Calculated properties

1. LaGa₂Si₂ [P-3m1]: rev-vdW-DF2 theoretical band gap 0.00 eV
2. CaSn₂ [R-3m]: mBEEF theoretical band gap 0.00 eV
3. Ba₁₁Sr₃ [C2/m]: OFR2 density of states within about 0.4 eV of the Fermi level 1.830 states/eV per atom
4. MgBeSe₂ [Cm], neutral vacancy on the selenium sublattice (next to 2 Be), 48-atom cell, chemical potentials of the pure elements: AM05 (remark: doubtful: it includes the strain energy of another functional's geometry) formation energy 3.91 eV
5. BaMoSbO₆ [P312], neutral antimony self-interstitial, 27 atoms/cell: rVV10 density of states within about 0.4 eV of the Fermi level 0.233 states/eV per atom
6. In3Al2Sb5 [I-4m2], (100) surface, 6.8 Å film: MACE-MPA-0+D3(BJ) (machine-learned potential) surface energy 0.62 J/m²
7. CaAu₃Zn₃ [P6₃/m], (11-20) surface, 8.3-Å-thick slab: HSEsol (remark: doubtful) density of states within about 0.2 eV of the Fermi level 0.271 states/eV per atom
8. TaSn₃S₄Se₄ [P2/m], neutral vacancy on the selenium sublattice (next to 1 Sn and 2 Ta), 24-atom cell, chemical potentials of the pure elements: DFT (r2SCAN) (remark: doubtful: it includes the strain energy of another functional's geometry) formation energy 1.64 eV
9. SrCo₂Ga₂ [I4/mmm], (100) surface, 8.3-Å-thick slab: mBEEF work function 3.70 eV
10. Mg10NiRh11P2 [Cm]: PBEsol+DMFT largest lasting moment of a d shell in the paramagnet 0.108 μB, largest instantaneous moment of a d shell 1.075 μB
11. RhSn₂ [I4/mcm], (101) surface, 4.2-Å-thick slab: HISS density of states within about 0.2 eV of the Fermi level 0.481 states/eV per atom
12. Cr₆InSi [Pm-3], neutral vacancy on the indium sublattice, 32-atom cell, chemical potentials of the pure elements: SCAN (remark: doubtful: it includes the strain energy of another functional's geometry) formation energy 2.52 eV